Calculated properties

Formula & Space group & Case & Method & Remark & Base-10 logarithm of the solid solubility of carbon at 100 °C in atoms per matrix atom & Base-10 logarithm of the solid solubility of carbon at 400 °C in atoms per matrix atom & Base-10 logarithm of the solid solubility of carbon at 800 °C in atoms per matrix atom \\
\hline
hexagonal dipalladium silicide & P$\bar{6}$2m & carbon in an interstitial position (C$_{i}$), p(CH$_4$) = p(H$_2$) = 1 bar, assuming no compound formation & r²SCAN & not checked against measurements & -41.7 & -21.0 & -11.1 \\